DFT results

crystal & space group & theory & result \\
\hline
Li2NiIn & No. 216 & r²SCAN & highest vibration at Γ, without the longitudinal shift 410 cm⁻¹; lowest optical vibration 154 cm⁻¹; root-mean-square frequency of the vibrations 265 cm⁻¹ \\
NaBa2TcH6 & Fm-3m & r²SCAN & highest vibration at Γ, without the longitudinal shift 1591 cm⁻¹; frequency of the strongest infrared line 1330 cm⁻¹; share of the strongest infrared line in the strength of all 76 %; strength of the strongest infrared line 5644 km/mol per formula unit; strength per volume of all the infrared lines 54.79 km/mol per Å³ \\
KNaZn2As2 & No. 164 & r²SCAN & highest vibration at Γ, without the longitudinal shift 248 cm⁻¹; frequency of the strongest Raman line 248 cm⁻¹; scattering efficiency of the strongest Raman line above 50 cm⁻¹ 5128.0 10⁻⁹ per cm and steradian; scattering efficiency of all the Raman lines above 50 cm⁻¹, longitudinal ones aside 5709.8 10⁻⁹ per cm and steradian; share of the strongest Raman line in the spectrum's area 90 % \\
YPd2Sn & Fm-3m & r²SCAN & highest vibration at Γ, without the longitudinal shift 171 cm⁻¹; lowest optical vibration 53 cm⁻¹; frequency of Y in step with its own copies 151 cm⁻¹ \\
Li2CuSiP & No. 25 & r²SCAN & highest vibration at Γ, without the longitudinal shift 469 cm⁻¹; lowest optical vibration -102 cm⁻¹ \\
NiSi2P3 & No. 44 & r²SCAN & highest vibration at Γ, without the longitudinal shift 516 cm⁻¹; lowest optical vibration 143 cm⁻¹; root-mean-square frequency of the vibrations 339 cm⁻¹ \\
Na2BaSnS4 & No. 122 & r²SCAN & highest vibration at Γ, without the longitudinal shift 363 cm⁻¹; frequency of the strongest infrared line 343 cm⁻¹; share of the strongest infrared line in the strength of all 33 %; strength of the strongest infrared line 788 km/mol per formula unit; strength per volume of all the infrared lines 11.77 km/mol per Å³ \\
YAlO3 (yttrium orthoaluminate) & No. 167 & r2SCAN+rVV10 & highest vibration at Γ, without the longitudinal shift 788 cm⁻¹; strongest Raman line between 120 and 400 cm⁻¹ 371 cm⁻¹; scattering efficiency of the strongest Raman line between 120 and 400 cm⁻¹ 74.3 10⁻⁹ per cm and steradian; scattering efficiency of all the Raman lines between 120 and 400 cm⁻¹, longitudinal ones aside 101.4 10⁻⁹ per cm and steradian; share of the strongest Raman line between 120 and 400 cm⁻¹ in the spectrum's area 63 % \\